Calculated properties

Formula & Symmetry & Functional & Mean Y Bader volume [Å^3] & Mean Ni Bader volume [Å^3] & Mean Pt Bader volume [Å^3] & Mean Ga Bader volume [Å^3] \\
\hline
YNiPtGa & P63mc & r2SCAN & 14.7 & 15.6 & 24.4 & 15.6 \\